Within PBE0-D3(BJ) on r2SCAN+rVV10 geometries, one N2 molecule in hydrogenated amorphous silicon carbide (a-SiC:H, 42 at.% H, Si₄₀C₄₄H₆₀ cell) (lowest-energy site in one cell, centered 2.27 Å from the nearest atom of the pristine glass, shortest contact N–H 2.29 Å) (remark: not checked against measurements; the glass is a bond-switching model) is found to have an energy of solution from the gas phase (negative if energetically favourable) of 0.03 eV.

The hydrogen–carbon complex (Hᵢ–C_Si) in α-quartz SiO₂ (space group P3₂21) (charge -1, atom: O with 1 C at 1.41 Å and 1 Si at 1.63 Å, 1.4 Å from the defect) was studied in r2SCAN, where its ground-state Bader charge of O equals -1.41 e and its Δq_Bader(O) relative to the pristine bulk equals 0.21 e.

Within HSE06 on r2SCAN geometries, a Zn atom (bonded to 4 O at 1.85 to 2.13 Å) in non-crystalline In–Ga–Zn oxide with [In]:[Ga]:[Zn] = 2:2:1 (defect-free, melt-quenched sample 6) (remark: such values missed their lab check; a learned potential made the glass) is found to have a QCC C_Q for Zn-67 of -32.8 MHz.

parallel-stacked bilayer BN sliding from the Ab Bc to the Ab Ca configuration (biaxial strain of +4%, stacking sequence read from the bottom up, capital letters denote anions) was studied in LDA (remark: the same calculation in r2SCAN+rVV10 missed its lab check), where its shear soliton width (Frenkel-Kontorova model) equals 5.96 nm.

Within rev-vdW-DF2//r2SCAN+rVV10, the removal of one surface atom as HfF4(g) on F-substituted m-HfO₂(1̄11), initially bare, with 6.9 O per nm² removed and 2 F added for each (in-plane supercell area: 1.31 nm2) (remark: not checked against measurements; an upper bound) is found to have an energy cost of removal at the easiest site found, with any ligands abstracted from the surface of 3.94 eV.

the gas-phase dissociative electron attachment e⁻ + Nb(NtBu)H3 → NbH3 + NtBu⁻ was studied in PBE0-D3(BJ)//ωB97X-D3(BJ) (remark: not checked against measurements; a structure keeps a stray imaginary mode), where its thermochemical onset at 0 K equals 5.57 eV.

Within HSE06, the vacancy–chlorine complex (VO–ClO) in baddeleyite (ZrO₂) (lowest-energy structure taken separately for each charge) (remark: not checked against measurements) is found to have a relaxation volume (charge state +3, electron reservoir at the VBM) of 9.2 Å3, an Ω_rel for q = +3 with E_F at the conduction-band minimum of 7.5 Å3, a sensitivity of the defect formation energy to biaxial tensile strain in the (001) plane, charge state +3, electron chemical potential at the VBM of -90 meV/% and a formation energy change per unit tensile strain under [100] uniaxial stress, q = +3, E_F at the valence band maximum of -10 meV/%.

Within HSE06 on r2SCAN+rVV10 geometries, lanthanum-doped Hf₀.₅Zr₀.₅O₂, monoclinic P21/c polymorph, 6.25% cation-site substitution, 1.56% of O sites vacant as compensation (on a (001) polar-phase template at -3% epitaxial strain, in its own energetically favored orientation, one Hf₁₅Zr₁₅La₂O₆₃ quasirandom configuration) (remark: not checked against measurements) is found to have an E_HOMO − E_HOMO(polar Pca2_1 film), anion-aligned of -0.02 eV and an anion-aligned conduction band edge, with the polar Pca21 film's conduction band edge as zero of -0.17 eV.